| compound | system | theory | remark | result |
|---|---|---|---|---|
| phenol adsorbed on β-Si3N4(0001) with 6.0 NH2 and 6.0 NH per nm² | coverage 0.67 per nm², intact | ωB97M-V//r²SCAN+rVV10 | not checked against measurements | E_slab+ads − E_slab − E_ads,free -0.75 eV |
| SiHMe3 adsorbed on a free monolayer of MoS2, with one top S in 16 missing | coverage 0.72 per nm², intact | rev-vdW-DF2//r²SCAN+rVV10 | not checked against measurements | E_slab+ads − E_slab − E_ads,free -0.40 eV |
| Mo(NtBu)2(NMe2)2 adsorbed on bare Mo(110) | coverage 0.65 per nm², intact | r²SCAN+rVV10 | this method missed its lab check; at best metastable, as a reacted form is lower in r2SCAN+rVV10 | E_slab+ads − E_slab − E_ads,free -5.30 eV |
| AlCl3 on a free-standing WSe2 monolayer | coverage 0.66 per nm², intact | RPBE-D3//r²SCAN+rVV10 | not checked against measurements; counts from the monomer, though the vapour can be largely dimers | E_slab+ads − E_slab − E_ads,free -0.86 eV |
| atomic Cl adsorbed on amorphous SiO2 with 4.1 Si-CH3 per nm² | coverage 0.69 per nm² | RPBE-D3//r²SCAN+rVV10 | not checked against measurements; one small patch, and a learned potential made the glass; at best metastable, as a reacted form is lower in r2SCAN+rVV10 | E_slab+ads − E_slab − E_ads,free -0.38 eV; ΔE_ads relative to ½ Cl2(g) 0.92 eV |
| atomic I adsorbed on Al/Ni-terminated NiAl(110) precovered with 4.3 I per nm² | 0.94 nm² cell | r²SCAN+rVV10//rev-vdW-DF2 | the same calculation in rev-vdW-DF2 missed its lab check on clean surfaces | chemisorption or physisorption energy (negative if bound) -2.37 eV; change in E_ads with respect to the pristine surface (positive = less strongly bound) 0.53 eV |
| ZnCl2/Ni(111) | - | optB88-vdW//rev-vdW-DF2 | the same calculation in rev-vdW-DF2 missed its lab check; some starts fell apart, so it may be short-lived | chemisorption or physisorption energy (negative if bound) -1.75 eV; E_f [reference phases: Zn(s), HCl(g), H2(g)] -2.62 eV |
| pyridine adsorbed on fluorinated bixbyite Y2O3(111), with 3.1 bridging F per nm² | coverage 0.52 per nm², intact | ωB97M-V//r²SCAN+rVV10 | not checked against measurements | E_slab+ads − E_slab − E_ads,free -1.42 eV |
| iPrOH adsorbed on bare rutile SnO2(110) | coverage 0.78 per nm², intact | r²SCAN+rVV10 in VASP | depends on the slab's thickness | E_slab+ads − E_slab − E_ads,free -2.12 eV |
| NH2 adsorbate on a bare silicon (100) substrate, p(2×2) buckled-dimer surface | coverage 0.85 per nm², intact | r²SCAN+rVV10 | this method missed its lab check | E_slab+ads − E_slab − E_ads,free -3.73 eV |
| SiCl2 adsorbed on Si-terminated tetragonal MoSi2(112) precovered with 3.2 CH per nm² | 1.24 nm² cell | optB88-vdW//rev-vdW-DF2 | the same calculation in rev-vdW-DF2 missed its lab check on clean surfaces; the surface itself rearranges | chemisorption or physisorption energy (negative if bound) -2.44 eV; change in E_ads with respect to the pristine surface (positive = less strongly bound) -0.33 eV |
| CO2 adsorbed on Rh(111) precovered with 11.9 F per nm² | 1.01 nm² cell | optB88-vdW//rev-vdW-DF2 | the same calculation in rev-vdW-DF2 missed its lab check on clean surfaces | chemisorption or physisorption energy (negative if bound) -0.45 eV |